Computed values

Formula, Space group, System, Method, Remark, Result
SiSBr2, "C2/c, no. 15", aluminum dopant on a silicon site (Al_Si), "the study of a defect (r²SCAN+rVV10, along one configuration coordinate)", relaxed again to a volume 11% smaller than its try's, "width of the defect's emission band at half its height, at 300 K 0.54 eV; defect's Huang-Rhys factor 38.3"
Hf3Zr3Ta2O6N2S8, P1, N on O's site, "the study of a defect (r²SCAN, along one configuration coordinate)", -, "width of the defect's emission band at half its height, at 300 K 0.39 eV; defect's Huang-Rhys factor 12.2"
wurtzite-derived ZnSiN2, -, germanium dopant on a nitrogen site (Ge_N), "the study of a defect (r²SCAN+rVV10, along one configuration coordinate)", -, "width of the defect's emission band at half its height, at 300 K 0.46 eV; defect's Huang-Rhys factor 7.3"
Mg9W12(OH)2S24Cl16, "P3, no. 143", nitrogen dopant on a sulfur site (N_S), "the study of a defect (r²SCAN+rVV10, along one configuration coordinate)", -, "width of the defect's emission band at half its height, at 300 K 0.15 eV"